## tetragonal TaNi2(112) on tetragonal PbTiO3(100)
r2SCAN+rVV10 results
remark: this method failed a lab check: work of separation
ideal work of separation: 2.60 J m⁻²

## cubic Ca3PN(110) on tetragonal CuInSe2(110)
r2SCAN+rVV10 results
ideal work of separation: 0.975 J m⁻²
closest atomic contact across the interface: 2.09 Å
potential step due to the interface dipole: -2.88 eV

## cubic SmRh(110) on tetragonal Bi2O2Te(103)
r2SCAN+rVV10 results
closest atomic contact across the interface: 2.08 Å
potential step due to the interface dipole: -0.879 eV

## cubic Ag(100) on tetragonal ThOSe(001)
r2SCAN+rVV10 results
remark: this method failed a lab check: work of separation
ideal work of separation: 0.781 J m⁻²

## tetragonal CaWO4(001)/cubic LiCl(100)
r2SCAN+rVV10 with HSE06 band edges results
ΔE_v (CaWO4 relative to LiCl): -0.805 eV
ΔE_c (CaWO4 relative to LiCl): -3.12 eV

## R-3m MgB9N(0001) on Fm-3m RbF(100)
r2SCAN+rVV10 with HSE06 band edges results
ΔE_v (MgB9N relative to RbF): 4.98 eV
ΔE_c (MgB9N relative to RbF): -0.406 eV

## Pm-3m LuMg(110) on Pm-3m ZrRu(110)
r2SCAN+rVV10 results
ideal work of separation: 3.13 J m⁻²
closest atomic contact across the interface: 2.81 Å
work function difference (LuMg minus ZrRu): -0.433 eV

## cubic Ti3InN(111) on orthorhombic AlInN2(100) [wurtzite (11-20)]
r2SCAN+rVV10 results
remark: this method failed a lab check: work of separation
ideal work of separation: 3.10 J m⁻²

## hexagonal Mg(10-11) on trigonal Ge3N4(10-10)
r2SCAN+rVV10 results
remark: this method failed a lab check: work of separation
ideal work of separation: 2.83 J m⁻²

## cubic FeNi3(110) on orthorhombic ScAlN2(110) [wurtzite (10-10)]
r2SCAN+rVV10 results
remark: this method failed a lab check: work of separation
ideal work of separation: 2.64 J m⁻²

## P42/mnm TiO2(110) on I-42d CdGeAs2(101)
r2SCAN+rVV10 results
ideal work of separation: 0.449 J m⁻²
closest atomic contact across the interface: 2.33 Å
potential step due to the interface dipole: 0.390 eV

## hexagonal NbN(10-10) on trigonal CuScS2(11-20)
r2SCAN+rVV10 results
closest atomic contact across the interface: 1.76 Å
potential step due to the interface dipole: 0.878 eV